[PBEsol+SOC] Pd2AgTe4 [Fd-3m], Bi substituting for Ag, 1 in 8: D(E) averaged from about 0.4 eV below to about 0.4 eV above EF = 0.562 states/eV per atom
[PBEsol] Mo₃Al₈ [C2/m]: D(E) averaged from about 0.4 eV below to about 0.4 eV above EF = 0.202 states/eV per atom